Heusler ScNi2Al by DFT (PBEsol) → ΔHf -0.6 eV/atom